Calculated properties

At the r2SCAN meta-GGA level, the (110) surface of AlZrSbO6 [P42nm] (ending in 2 O over O) shows a position of filled surface states above the valence band edge of 0.28 eV, an offset of the empty surface band minimum below the bulk CBM of 0.58 eV and a mean in-plane tensile surface stress of 0.9 N/m.

According to r2SCAN meta-GGA, the (001) surface of Gd3(BO3)S3 [P-1] (outermost layer S, subsurface S and Gd, from the bulk band edges) has an IP of 6.6 eV.

According to r²SCAN+U, the (100) surface of InVF4 [C2/c] (outermost layer a half-occupied layer of In, subsurface F) has a specific surface energy of 0.2 J/m2.

At the HSE06 hybrid DFT level, the (001) surface of K2MgCl4 [I4/mmm] (outermost layer Cl, subsurface K, from the bulk band edges) shows an E_vac − E_CBM of 0.8 eV.

At the HSE06 hybrid DFT level, the (100) surface of Cs2NaInF6 [Fm-3m] (ending in half a plane of Cs over F, from the bulk band edges) shows an IP of 8.2 eV.

At the r²SCAN with HSE06 band edges level, a chlorine substitutional on sulfur in laurite (RuS2) shows a (0/+) thermodynamic transition level above the valence band edge of 1.43 eV and a (0/+) thermodynamic transition level below the conduction band edge of 0.30 eV.

At the r2SCAN meta-GGA level, a magnesium substitutional on hafnium adjacent to a silicon substitutional on hafnium in m-HfO2 shows a pair binding energy for Mg(Hf)²⁻ + Si(Hf)⁰ ⇌ (Mg(Hf)-Si(Hf))²⁻ (> 0 is attractive) of 0.55 eV.

At the r2SCAN meta-GGA level, the (10-10) surface of SrZn2N2 [P-3m1] (ending in half a plane of Sr over ZnN, from the bulk band edges) (remark: The ionisation energy lies outside the usual range, so it may be wrong) shows an E_vac − E_CBM of 0.7 eV.

According to r2SCAN meta-GGA, an aluminum substitutional on zinc adjacent to a magnesium substitutional on zinc in InGaZnO4 [P2/m] (ordered arrangement of the alloy atoms) has a pair binding energy for Al(Zn)⁺ + Mg(Zn)⁰ ⇌ (Al(Zn)-Mg(Zn))⁺ (> 0 is attractive) of 0.01 eV.

According to HSE06 hybrid DFT, a vacancy on the strontium sublattice in SrCa2Te3 [Immm] has a (2−/2+) thermodynamic transition level above the valence band edge of 0.48 eV and a (2−/2+) thermodynamic transition level below the conduction band edge of 1.85 eV.

At the r2SCAN meta-GGA level, a self-trapped electron in SrTiO3 [Imma] (remark: By its imaginary polar vibration the perfect crystal would distort at 0 K, and these numbers are for the undistorted form; no self-trapped carrier was found) shows a self-trapping energy E_ST of 0.00 eV.

At the r²SCAN+rVV10 level, CuC4N2H4Cl2 [C2/m] shows an exfoliation energy normalised by in-plane area of 21.5 meV Å⁻², an E_exfol/atom of 41 meV per atom, an ionisation energy of the monolayer of 5.99 eV and a monolayer electron affinity χ of 4.57 eV.